Within DD-PBE0 on HSE06 geometries, the Ni<sub>i</sub>–Ga<sub>Si</sub> complex in c-Si (charge 0, spin 1/2, about Cs symmetry, nucleus: Ni with 5 Si at 2.31 to 2.36 Å and 1 Ga at 2.37 Å, part of the defect and with the most spin) (remark: transition-metal guests' couplings missed their lab check; much of the isotropic part may be the PAW potential's error; the orbital term is left out, and may be large) is found to have an isotropic component of the nickel-61 hyperfine tensor of 34.8 MHz.

Ni on Ge's site in rutile GeO2 [P42/mnm] (charge -2, spin 1, about D2h symmetry, nucleus: Ni with 6 O at 1.99 to 2.01 Å, part of the defect and with the most spin) was studied in PBEsol on HSE06 geometries (remark: transition-metal guests' couplings missed their lab check; much of the isotropic part may be the PAW potential's error; the orbital term is left out, and may be large), where its isotropic component of the nickel-61 hyperfine tensor equals 55.7 MHz.